We ran r2SCAN with half a core hole on an O atom (neighbours Zn at 1.91 Å (which has 5 O), Zn at 1.95 Å (5 O), In at 2.19 Å (6 O), In at 2.49 Å (5 O)) in amorphous InGaZnO4 of low density (5.53 g/cm³) (defect-free, quenched sample 7, 1 eV broadening, energy scale calibrated to ZnO's measured peak) (remark: such values missed their lab check; a learned potential made the glass) and found that its O K-edge XANES onset energy at σ = 0.25 Mb is 531.38 eV, its center of gravity of the O K-edge absorption from 528 to 548 eV is 538.65 eV, its location of the 1st of 4 maxima in the O K-edge absorption cross-section is 534.4 eV, its O K-edge XAS peak position (peak 2 of 4) is 538.4 eV, its O K-edge XANES peak position (peak 3 of 4) is 541.5 eV and its energy of the 4th of 4 peaks in the oxygen K-edge X-ray absorption spectrum is 547.2 eV.